First-principles data

Compound & Space group & Case & Theory & Remark & Ionization potential (IP) [eV] \\
\hline
Zr4SnSe10 & C2/m & sheet, 2 layers & BEEF-vdW & - & 6.00 \\
Pb$_4$MgSe$_5$ & C2/m, monoclinic & (010) surface, 8.4-Å-thick slab & r²SCAN & - & 4.96 \\
InGa3Se3S & - & neutral S vacancy in a sheet, 48-atom cell & GGA-PBEsol & - & 5.59 \\
V$_2$CuO$_6$ & P$\bar{1}$, triclinic & (110) surface, 12.8-Å-thick slab & HSE & - & 9.15 \\
AlBP$_2$ & Pmn2$_1$, orthorhombic & (100) surface, 12.1-Å-thick slab & HSE & - & 5.68 \\
GaSiO$_3$ & P$\bar{3}$1m, trigonal & (11$\bar{2}$0) surface, 9.4-Å-thick slab & GGA-PBEsol & - & 7.42 \\
pyroxene-type GaBiO$_3$ & - & (001) surface, 19.8-Å-thick slab & HSE & - & 5.42 \\
CsInVCl6 & P312 & (11-20) surface, 6.5 Å film & HISS & not the ground state & 6.79 \\
AuBa$_2$N & R$\bar{3}$m, rhombohedral & (11$\bar{2}$0) surface, 14.0-Å-thick slab & WC & - & 2.16 \\
VAlO$_4$ & Cmcm, orthorhombic & (110) surface, 9.1-Å-thick slab & HSE03 & - & 8.76 \\
MnCa$_2$Br$_6$ & C2/m, monoclinic & freestanding sheet, 2 layers thick & LDA & - & 6.40 \\
Al$_3$InPAs$_3$ & R3m, rhombohedral & (11$\bar{2}$0) surface, 10.1-Å-thick slab & r²SCAN & - & 5.58 \\
Ca$_4$N$_2$ClI & R$\bar{3}$m, rhombohedral & (11$\bar{2}$0) surface, 7.4-Å-thick slab & HSE & - & 3.71 \\
Pt$_3$VS$_2$Se$_6$ & Pm, monoclinic & freestanding sheet, number of layers: 1 & HSE06+D3(BJ) & - & 5.95 \\
MoSeTe & Imm2, orthorhombic & freestanding sheet, number of layers: 1 & TASK & - & 5.00 \\
Sb$_2$AsS$_2$ & C2/m, monoclinic & freestanding sheet, number of layers: 1 & HISS+SOC & doubtful: this k-mesh is coarse for a metal & 4.97 \\
Al$_2$PAs & Pca2$_1$, orthorhombic & (100) surface, 6.8-Å-thick slab & sX-LDA & - & 6.16 \\
ferruccite (NaBF$_4$) & - & (100) surface, 3.4-Å-thick slab & HSE06@PBE & - & 11.05 \\
LiCNS & Pnma, orthorhombic & (010) surface, 5.4-Å-thick slab & GGA-PBEsol & doubtful: the cells may differ in a second way, such as a distortion that only some of them made, so their differences needn't come from the stated change & 6.51 \\
CdPb$_2$SeTe$_2$ & C2/m, monoclinic & (110) surface, 8.3-Å-thick slab & WC & - & 4.74 \\
Ga$_2$AsSb & Pmn2$_1$, orthorhombic & (110) surface, 8.1-Å-thick slab & GGA-PBEsol & - & 4.74 \\
ZnAlNO & Pca21 & (100) surface, 13.7 Å film & r²SCAN & - & 5.65 \\
Mo$_2$SSe$_2$Te & - & freestanding sheet & TASK & doubtful & 4.85 \\
MgCd2SSe2 & Cmc21 & (100) surface, 12.6 Å film & GGA-PBEsol & - & 6.20 \\